First-principles data

Ni4Ga3Ge (R3)
functional: WC
density of states within about 0.2 eV of the Fermi energy: 0.250 states/eV per atom

TiPdGe (P-6m2)
functional: OFR2
density of states within about 0.2 eV of the Fermi energy: 0.494 states/eV per atom
average Fermi velocity: 3.773 10⁵ m/s

Sc4O (Cmce)
functional: r2SCAN+rVV10
density of states within about 0.2 eV of the Fermi energy: 1.583 states/eV per atom

NbWMoSe6 (Cm)
functional: r2SCAN+rVV10
density of states within about 0.2 eV of the Fermi energy: 0.393 states/eV per atom

NbCo4B2 (Cmmm), FM
functional: HSE
density of states within about 0.2 eV of the Fermi energy: 0.301 states/eV per atom
spin polarisation in the vicinity of the Fermi level: -23.65 %
largest atomic spin magnetic moment: 1.824 Bohr magnetons

BaLaFeTaO6 (Cm), on the lattice of BaLaFeBiO6
functional: GGA-PBEsol
density of states within about 0.2 eV of the Fermi energy: 0.503 states/eV per atom
spin polarisation in the vicinity of the Fermi level: -100 %
largest atomic spin magnetic moment: 3.580 Bohr magnetons

CuSi2 (Fm-3m)
functional: LDA
density of states within about 0.2 eV of the Fermi energy: 0.365 states/eV per atom
average Fermi velocity: 10.69 10⁵ m/s

antiperovskite Sc3InN, under 1.5 GPa pressure
functional: GGA-PBEsol
density of states within about 0.2 eV of the Fermi energy: 0.453 states/eV per atom

Ag3O2 (R-3m)
functional: r²SCAN
density of states within about 0.2 eV of the Fermi energy: 0.794 states/eV per atom
Hill-averaged shear modulus GH: 6.11 GPa
E_Hill: 17.54 GPa
C11: 53.51 GPa
C12: 43.48 GPa
C13: 36.08 GPa

Ta2Nb7 (C2/m), under 2 GPa pressure
functional: GGA-PBEsol
density of states within about 0.2 eV of the Fermi energy: 1.398 states/eV per atom
Hill-averaged shear modulus GH: 40.48 GPa
E_Hill: 113.6 GPa
VRH Poisson's ratio: 0.403
polycrystalline longitudinal sound velocity: 4.810 km s⁻¹
transverse wave speed cT in a polycrystalline solid: 1.940 km s⁻¹

LaSc2Si4 (Immm), -1.5% biaxial (001) strain at constant perpendicular cell length
functional: vdW-DF-C09
density of states within about 0.2 eV of the Fermi energy: 0.432 states/eV per atom

MgPt2Al (P4/mmm), +0.5% [001] uniaxial strain
functional: GGA-PBEsol
density of states within about 0.2 eV of the Fermi energy: 0.271 states/eV per atom
average Fermi velocity: 7.739 10⁵ m/s
strain energy Es: 0.102 meV atom⁻¹
σ (uniaxial, tension positive): 0.631 GPa